According to GGA-PBEsol, L21 TiRu2Al has an average volume per atom of 13.7 A^3/atom. At the r²SCAN level, RePtSb [F-43m] (on the lattice of MnPtSb) shows a density of states N(E) averaged over approximately EF ± 0.2 eV of 0.593 states/eV per atom, an average Fermi velocity of 4.123 10⁵ m/s, a spin polarisation of the electronic states near the Fermi level of -33.28 % and a maximum local spin moment of 3.131 μB. At the PET-OMat-S+D3(BJ) (machine-learned potential) level, monoclinic ordered Sn0.5Si2.5N4 [Pm] shows a Debye temperature derived from elastic moduli of 692.1 K. At the HSE06@PBE level, cubic ordered NaBr0.75Cl0.25 [Pm-3m] (+2% equibiaxial strain in (001), other strain components zero) shows a calculated band gap of 5.42 eV.